Calculated properties

| formula | space group | theory | electron effective mass m* [mₑ] |
|---|---|---|---|
| ZnSe$_{2}$O$_{5}$ | C2/c | PBEsol | 0.79 |